Calculations on an Al–Ge defect pair (Al_{Si}–Ge_{Si}) in 4H-silicon carbide (P6₃mc, no. 186) (hh configuration (hexagonal Si site + hexagonal Si site), total magnetic moment 1 μB for q = 0 and 0 μB for q = -1) with DD-r2SCAN (remark: the pair isn't bound at some charges; such values missed their lab check) yield a 0 K emission peak width (FWHM) for capture of a CBM electron by the 0 charge state of 0.34 eV.